First-principles data

amorphous oxide with a metal composition of In:Ga:Zn = 5:1:6, H atom (neighbours Zn at 1.75 Å (which has 3 O), Zn at 1.87 Å (4 O), In at 2.24 Å (3 O); nearest O at 2.48 and 2.60 Å) at an O vacancy holding one H (charge 0; as H on metal; the missing O was bonded to 2 In and 2 Zn; nearest metals Zn at 1.9 Å, Zn at 2.1 Å, In at 2.1 Å, In at 2.3 Å and In at 3.7 Å) | HSE06 on r²SCAN geometries (remark: not checked against measurements; a learned potential made the glass; this form is never the stable one in HSE06) | isotropic ¹H HFCC 322 MHz | principal hyperfine parameter Aii of ¹H (smallest in magnitude) 317 MHz | ¹H A-tensor principal value (middle by absolute value) 320 MHz | largest-magnitude principal value of the ¹H hyperfine tensor 328 MHz